DFT results

compound  symmetry  case  functional  remark  CBM effective mass [m_0]  observed
wurtzite BeO  No. 186  -  r2SCAN meta-GGA  -  0.58  -
AlGaN₂  No. 166  -  r2SCAN meta-GGA  -  0.33  -
zinc-blende CdTe  F-43m  +0.5% biaxial strain in the (001) plane  DFT (PBEsol)  -  0.05  unstrained CdTe (F-43m): electron mass 0.11 m_e (density-of-states)
Mg2SiO4  Fd-3m  +1.6% uniaxial strain along [001]  DFT (PBEsol)  -  0.38  -
Cu₂O  No. 224  16 GPa  DFT-LDA  -  0.89  Cu2O (Pn-3m) at ambient pressure: electron mass 1 m_e
Zn2STe  P-4m2  +2.4% biaxial strain in the (001) plane  TASK  -  0.22  -
w-BN  -  -  DFT-LDA  -  0.41  -
Zn₄TeSe₃  No. 215  -  vdW-DF-cx  -  0.09  -
TiSiO₄  No. 65  -  DFT (PBE)  -  0.83  -
Sn₃Si₅  No. 215  -  DFT (PBE)  -  0.17  -
ScAl₂N₃  No. 156  -  GLLB-SC  -  1.11  -
SiS₂  No. 92  -  r2SCAN meta-GGA  -  0.62  -
zinc blende GaP  -  under biaxial strain of -0.75% in the (001) plane  PBE+rVV10L  -  0.32  unstrained GaP (F-43m): electron mass 0.254 m_e
TiOS  No. 198  keeping the ZrOS lattice  DFT-LDA  -  1.48  -
GeSiC₂  No. 115  -  AM05  -  0.30  -
half-Heusler TiNiSn  No. 216  5 GPa  WC  -  0.74  TiNiSn (half-Heusler, F-43m): electron mass 1.9 m_e (polycrystal, 1.3e+19 carriers per cm³, 298 K, density-of-states, derived from Seebeck coefficient and carrier density, minor Ti6Sn5 and Sn phases, Seebeck and Hall)
rock salt SrO  No. 225  -  WC  -  0.51  electron mass 0.77 m_e (polaron, Hall mobility)
CdPbF₄  No. 123  -  DFT (PBE)  -  0.50  -
6H-SiC  P63mc  -  GFN1-xTB (tight binding)  -  0.61  electron mass 0.69 m_e (6H)
zinc blende AlAs  No. 216  6 GPa  DFT (PBEsol)  -  0.29  AlAs (zinc blende, F-43m) at ambient pressure: electron mass 0.71 m_e (density-of-states)
GaAl3N4  I-42m  -  WC  doubtful  0.38  -
HfSiC₂  No. 156  +3% strain along [11̄00], no Poisson relaxation  DFT-LDA  -  0.35  -
Ca3PbSe4  Pm-3m  -  r2SCAN meta-GGA  -  0.15  -
antifluorite Rb₂S  -  -  DFT (PBEsol)  -  0.34  -